NaAuTe2 (P4/mbm) by r2SCAN+rVV10 (remark: without LO-TO splitting) => highest Γ-point phonon frequency 178 1/cm
cassiterite (tin(IV) oxide) by DFT (r2SCAN) => electronic contribution to the dielectric constant from r2SCAN 4.12 [measured: electronic permittivity 3.92 (rutile, low temperature)]
Ba2ZrS4 (I4/mmm) by DD-r2SCANH with spin-orbit coupling => DD-r²SCANH direct–fundamental gap difference Eg,dir − Eg 0.13 eV
Tl2HgHfSe4 (C2/c) by DFT (r2SCAN) => smallest principal value of the conduction-band effective mass tensor 0.23 mₑ, largest principal value of the conduction-band effective mass tensor 6.94 mₑ, DOS effective mass of electrons mde 1.78 mₑ, interband spacing to the next-higher band at the electron band edge 0.39 eV, smallest vertical gap to the next band up among states near the conduction band edge 0.28 eV, abs(Ec↑ − Ec↓) 0.00 eV
Zr2Tc (I4/mmm) by DFT-PBEsol => magnetic moment per atom 0.00 μB per atom
Cd3ZrSe2Cl6 (P2) by derived from a calculation of effective masses (r2SCAN on HSE06+D3's structure, without spin-orbit coupling) => average intralayer effective mass of electrons at the r²SCAN level 0.27 mₑ
Ba2IrNbO6 (P4/mmm) by r2SCAN, of the electrons alone => index of refraction 2.661, n_max − n_min 0.357
TbBiNb2O8 (C2) by r2SCAN, of the electrons alone, at long wavelengths => index of refraction 2.298, n_max − n_min 0.168
Lu2CI2 (R-3m) by r2SCAN+D4 => DOS effective mass of electrons mde 1.96 mₑ, smallest vertical gap to the next band up among states near the conduction band edge 2.90 eV, smallest principal value of the conduction-band effective mass tensor 0.33 mₑ, largest principal value of the conduction-band effective mass tensor 5.91 mₑ, interband spacing to the next-higher band at the electron band edge 3.49 eV, density of states effective mass of holes mdh 1.39 mₑ
Cr2UO6 (P-31m) by DFT (r2SCAN) => formation energy per atom -2.81 eV per atom
CaInGa (P63mc) by DFT (r2SCAN) => formation energy per atom -0.58 eV per atom
K2CdO2 (Pbcn) by DFT (r2SCAN) => theoretical Kane energy at the minimum direct band gap 0.65 eV
YMn2PN (Cmcm) by DFT (r2SCAN) => ρ 5.82 g/cm³, energy relative to competing phases -5 meV atom⁻¹, cohesive energy per atom 4.87 eV per atom, D(EF) 0.41 per eV per atom
NaAu2As2 (Cmcm) by DFT (r2SCAN) => ρ 7.49 g/cm³, energy relative to competing phases 143 meV atom⁻¹, cohesive energy per atom 2.89 eV per atom, D(EF) 0.30 per eV per atom
Li5Ir2PdPt2 (P-6m2) by r2SCAN+rVV10 => ρ 11.45 g/cm³, energy relative to competing phases 21 meV atom⁻¹, cohesive energy per atom 4.38 eV per atom, D(EF) 0.44 per eV per atom
ThSbTe (Immm) by DFT-PBE => ρ 8.23 g/cm³, energy relative to competing phases 63 meV atom⁻¹, cohesive energy per atom 4.78 eV per atom, D(EF) 0.31 per eV per atom
La3Rh4Ge16 (I4/mmm) by DFT (r2SCAN) => volume 19.9 Å^3/atom
PbIBr (Pnma) by r2SCAN+rVV10 => lowest zone-center optical phonon frequency 19 1/cm, highest optical phonon frequency for q → 0 including the nonanalytic term 139 1/cm, minimum principal static dielectric constant εs,min 24.59
Rb2MgCl4 (I4/mmm) by DFT (r2SCAN) => electronic contribution to the dielectric constant from r2SCAN 2.51
L12 La3In (Pm-3m) by r2SCAN+rVV10 (remark: the magnetic order is undecided) => maximum magnetic moment on an individual atom 0.14 μ_B, volume magnetization μ0M 0.06 T, abs((N_↑ − N_↓)/(N_↑ + N_↓)) at EF 15 %, magnetic energy difference ΔE = E_other − EFM (lowest-energy other order) 1 meV per magnetic atom
La2RuAl3 (R-3m) by DFT-PBE => magnetic moment per atom 0.00 μB per atom
Na2Li3Hg2Bi5 (P3m1) by r2SCAN+rVV10 => ρ 8.17 g/cm³, energy relative to competing phases 68 meV atom⁻¹, cohesive energy per atom 2.05 eV per atom, D(EF) 0.15 per eV per atom
NaZnP (Pnma) by HSE06+D3 => formation energy per atom -0.54 eV per atom
Cu2ScS4 (P-3m1) by DFT (r2SCAN) => volume 18.6 Å^3/atom